PBEsol on r²SCAN geometries gives Sb_Hf in a-Hf₄₁Si₁₁N₄₈ (unweighted average over sites) (remark: not checked against measurements; a learned potential made the glass; sites were chosen for an easy hop of the host's atom) a vacancy exchange barrier with a neighboring Hf vacancy of 0.97 eV.